surface-hydroxylated m-ZrO2(-111) (4.5 OH_br/nm²), surface O atom (bonded to 3 Zr, and to Hf of the adsorbate; 0.7 Å below the adsorbate-free surface's top heavy atom) beside intact adsorbed HfCp2Cl2, coverage = 0.75/nm2 by HSE06 ΔSCF on r²SCAN+rVV10 geometries (remark: its lab check passed, but had no case like this; partly dissociated, with a bond stretched by over 18%; at best metastable, as a reacted form is lower; a bond of the surface opens) -> binding energy Eb of the oxygen 1s level with respect to the vacuum level of the surface without adsorbates (calibrated to one measured line) 534.58 eV, oxygen 1s core-electron binding energy shift (ΔCEBE) from the same level in the substrate -0.05 eV